{"compound": "bare β-Ga2O3(010)", "system": "C atom (in C6H18HfN3; bonded to 3 H and N; 2.4 Å above the adsorbate-free surface's top heavy atom) of the adsorbed product of the step Hf(NMe2)4 → Hf(NMe2)3* + NMe2*, coverage 0.73 per nm²", "method": "r2SCAN ΔSCF on r2SCAN+rVV10 geometries", "remark": "not checked against measurements; the surface is metastable, as it has a lower form; the product may have lower forms", "core-level C 1s binding-energy shift relative to C bonded to 3 H and N in gaseous Hf(NMe2)4, a mean over 8 such atoms [eV]": 0.29, "initial-state effect on the C 1s CLBE shift, referenced to C bonded to 3 H and N in Hf(NMe2)4 vapor, mean over 8 such atoms [eV]": 1.31, "screening (final-state) component of the C 1s XPS shift relative to the 8-atom average for C bonded to 3 H and N in free Hf[N(CH3)2]4 molecules [eV]": -1.02}
{"compound": "bare (111)-oriented iridium surface", "system": "C atom (bonded to H and 2 C, and to Ir of the surface; C-C 1.48 to 1.51 Å, C-surface Ir 2.10 Å; one of 3 alike) of intact adsorbed RuCp2, surface coverage 0.98 nm⁻²", "method": "PBEsol ΔSCF on r2SCAN+rVV10 geometries", "remark": "not checked against measurements; partly dissociated, with a bond stretched by over 18%; at best metastable, as a reacted form is lower", "vacuum-referenced C 1s binding-energy shift (work function of the adsorbate-free surface added) vs. C bonded to H, 2 C and Ru in gas-phase bis(cyclopentadienyl)ruthenium [eV]": -0.76}